Simulation summary

Compound  Space group  System  Functional  Remark  Result
diamond cubic Si  Fd-3m  Co on Si's site, charge -2, spin 3/2, about Td symmetry, nucleus: Co with 4 Si at 2.31 Å, part of the defect and with the most spin  PBEsol on HSE06 geometries  sensitive to the k-mesh  net spin on the atom (in its Voronoi cell) 1.218 electrons
Ru(0001) with one hcp-bound O atom per four top-layer Ru atoms (2×2 periodicity)  -  Cl atom (bonded to 3 Ru of the surface) of reacted ClF3 (split into Cl (on Ru) and 3 × F (on Ru)), coverage 0.99 per nm²  r2SCAN ΔSCF on r2SCAN+rVV10 geometries  its lab check passed, but had no case like this; other products may be lower  core-level Cl 2p3/2 binding energy (from the Fermi level, calibrated to one measured line) 198.49 eV
gaseous MnCl(CO)  -  name: carbonylchloromanganese  r2SCAN-D4//ωB97X-D3(BJ)  not checked against measurements; the ion may have a lower form  adiabatic electron affinity 1.46 eV; anion vertical detachment energy 1.70 eV
amorphous oxide with a metal composition of In:Ga:Zn = 2:2:1  -  O atom (bonded to 2 In, 1 Ga and 1 Zn at 1.96 to 2.30 Å), defect-free, quenched sample 5  r2SCAN with semicore states  such values missed their lab check; a learned potential made the glass  quadrupole coupling C_Q of ¹⁷O 1.46 MHz
NiSi(010) (clean surface, Pnma indexing, b = shortest axis)  -  O atom (bonded to W, and to Si of the surface) of intact adsorbed WOCl4, coverage 0.89 per nm²  r2SCAN on r2SCAN+rVV10 geometries  the thin slab distorts; the surface is metastable, as it has a lower form; at best metastable, as a reacted form is lower  Bader charge of O (ground state) -1.27 e; Bader charge of O (with the core hole, counting its charge) -0.84 e; adsorbate's gain of Bader electrons with the core hole (which overstates the charge transfer) 0.75
2H-WS<sub>2</sub> (P63/mmc) substitutionally doped with phosphorus to 7.7×10²⁰ cm⁻³ (2.08% of the sulfur sites)  -  bulk layered crystal, periodic array of neutral dopants, at the undoped r2SCAN+rVV10 lattice, no spin-orbit coupling  HSE06 on r2SCAN+rVV10 geometries  not checked against measurements  dopant scattering potential for holes (rms matrix element times cell volume, between states 0.66 Å⁻¹ apart and 0.67 eV from the band edge) 120 eV Å³
TaN  P-62m  -  rev-vdW-DF2  -  highest phonon frequency, without LO-TO splitting 696 cm-1; zero-point energy 0.073 eV/atom; vibrational entropy at 298 K per mole of formula units 37.1 J/(mol K)
β-CSi  -  O<sub>C</sub>-V<sub>C</sub> associate, in its lowest form at each charge  DD-r2SCAN  not checked against measurements  lowest principal value of the elastic dipole (positive if it expands the crystal) (charge +1, Fermi level at the valence band top) -26.8 eV; middle principal value of the elastic dipole (positive if it expands the crystal) (charge +1, Fermi level at the valence band top) -1.7 eV; highest principal value of the elastic dipole (positive if it expands the crystal) (charge +1, Fermi level at the valence band top) 18.0 eV
Si-O bond breaking by HF(aq) plus H<sub>3</sub>O⁺(aq) in SiO<sub>2</sub> modeled as a Si(OSiH<sub>3</sub>)<sub>3</sub>-OSiH<sub>3</sub> cluster  -  3 further explicit waters, etchant at 1 mol/L, its parts already together, associative path  PBE0-D3(BJ)/SMD//B3LYP-D4  this method missed its lab check  Gibbs energy barrier at 25 °C (largest rise from the reactants or any minimum reached first) 82.4 kJ/mol; log10 of the Eyring rate per bond in s⁻¹ (25 °C, 1 mol/L of preassociated etchant) -1.6
aqueous-phase scission of the indium–phosphorus bond in In(OH)<sub>2</sub>(H<sub>2</sub>O)-PH<sub>2</sub> (a molecular model for InP) by the HF<sub>2</sub>⁻ ion  -  3 further explicit waters, etchant at 1 mol/L, a path on which the metal first binds the new group  r2SCAN-D4/SMD//B3LYP-D4  this method missed its lab check; the metal has fewer neighbors than in many solids, so may react far more easily than its film; the metal may hold too few waters; ωB97M-V's barriers on metals are below measured ones  Gibbs energy barrier at 25 °C (largest rise from the reactants or any minimum reached first, even off the path) 69.7 kJ/mol; log10 of the Eyring rate per bond in s⁻¹ (25 °C, 1 mol/L of etchant) 0.6
an isolated pair of neutral Cl and Hg atoms  -  lowest electronic state found, classical scattering by the repulsive part of the potential, by centre-of-mass energy  scalar-relativistic CCSD(T)  not checked against measurements  momentum-transfer cross section (at 100 eV) 4.37 Å²; momentum-transfer cross section (at 300 eV) 2.72 Å²; momentum-transfer cross section (at 1000 eV) 1.48 Å²
isolated neutral Cl–Cs diatomic system  -  lowest electronic state found, classical scattering by the repulsive part of the potential, by centre-of-mass energy  scalar-relativistic Hartree-Fock  not checked against measurements  momentum-transfer cross section (at 100 eV) 5.10 Å²; momentum-transfer cross section (at 300 eV) 2.96 Å²; momentum-transfer cross section (at 1000 eV) 1.43 Å²; momentum-transfer cross section (at 3000 eV) 0.683 Å²
ZnF2(110)  -  reaction ZnCl* + F* + SiCl4(g) → ZnCl2* + SiFCl3(g) at a top Zn atom (originally bonded to 5 F), 1.65 nm² cell  HSE06-D3(BJ)//r2SCAN+rVV10  not checked against measurements; a state may be metastable  reaction energy of the ligand's uptake -0.82 eV
single Cu adatom at an Ti-substituted A-type step of Cu(111), with every second edge atom replaced by Ti  -  -  GGA-PBEsol  the added element's arrangement is assumed  distance to the nearest Cu atom (at the step's foot) 2.34 Å; Bader charge (at the step's foot) -0.17 e; magnitude of its Hirshfeld spin moment (at the step's foot) 0.00 μB
SiO<sub>2</sub>/Si(110) interface  -  Si atom (bonded to 1 H at 1.46 Å and 3 O at 1.60 to 1.63 Å; 4.3 Å into the amorphous SiO2 from the interface) in a stack  HSE  one small model of the interface  intrinsic-atomic-orbital (IAO) charge of Si (ground state) 1.58 e
zincblende Al<sub>0.67</sub>Sc<sub>0.33</sub>N with 16.7% Y cation substitution  -  stress-free, one quasi-random Al24Sc16Y8N48 cell  r2SCAN+rVV10  not checked against measurements  energy relative to the wurtzite phase 157.0 meV per formula unit